* zinc-blende SiGe, complex of an interstitial H atom and a substitutional Sn impurity at the Ge site, an ordered alloy, charge 0, spin 1/2, about C3v symmetry, nucleus: Si with 3 Ge at 2.39 to 2.40 Å and 1 Sn at 2.55 Å, 2.55 Å from the atom with the most spin, mean of 3 alike: DD-PBE0 on HSE06 geometries (remark: this charge is never the stable one; sensitive to the k-mesh; rough, as it's sensitive to the k-mesh; the isotropic part lacks core polarization) ²⁹Si a_iso -3.44 MHz, b(²⁹Si) (A∥ = a + 2b) -3.16 MHz
* isolated Sn adatom at the B-type step (triangular microfacet) on Rh(111): transition-state theory on PBEsol (remark: the same calculation in r2SCAN+rVV10 missed its lab check on barriers) adatom jump rate per path on the terrace at 25 °C 9.3e+09 s⁻¹, adatom jump rate per path on the terrace at 100 °C 2.6e+10 s⁻¹
* Si(110):H (1 H per top Si), etch step (*Si)(*SiH)2Si• + F2(g) → (*Si)(*SiH)2SiF + F(g) (the dangling bond taking F from F2), 1.25 nm² supercell: r2SCAN+rVV10 (remark: not checked against measurements; other bonds change too) ΔE (separated reactants → separated products) -4.15 eV, reaction energy before product desorption (relative to isolated reactants) -7.83 eV, desorption energy of the gas-phase product 3.67 eV
* MgO [Fm-3m], Pd on Mg's site, neutral, 2 unpaired electrons: DFT (PBEsol) isotropic on-site force constant of Pd 15.6 eV/Å²
* BCl3 adsorbed on the bare W2N(001) surface (tetragonal, β-Mo2N structure), associative (non-dissociative) adsorption at 0.68 nm⁻²: r2SCAN+rVV10 (remark: this method missed its lab check; the surface is metastable, as it has a lower form) binding energy to the surface (negative if bound) -2.96 eV
* initially bare Au(100), after adsorbing 23.8 F per nm², removal of one surface atom as AuF(g), 1.34 nm² cell: r2SCAN+rVV10 (remark: not checked against measurements; a rebuilt layer, which a real surface needn't reach; an upper bound) removal energy at the easiest site found, with any ligands taken from the surface 3.36 eV
* half a monolayer of O in threefold-hollow sites on Mo(110), 2×1, band of the rock of CH3 bonded to Si (mixed with the antisymmetric Si-C stretch of CH3 bonded to Si; the 3rd highest in wavenumber of 3 such; 3 modes per cell) at the reacting site after the step SiMe3(NMe2) → SiMe3* + NMe2*, 1.1 nm² supercell: r2SCAN+rVV10 (remark: such values missed their lab check in r2SCAN+rVV10; the product may have lower forms) harmonic vibrational frequency (intensity-weighted average) 674 cm-1, harmonic wavenumber ν̃ of the deuterated analogue (D instead of H) 530 cm-1
* gallium nitride (GaN) [P63mc], N-site Se at an a-type TED, Burgers vector 1/3⟨11-20⟩, line along [0001], glide plane (1-100), core structure: 5/7 ring, one defect per 10.4 Å of line: r2SCAN meta-GGA (remark: this method missed its lab check in Si) E_b to the dislocation (E_b > 0 attractive), E_F − E_VBM = 1.14 eV 2.25 eV, E_b to the dislocation (E_b > 0 attractive), E_F − E_VBM = 1.99 eV 2.25 eV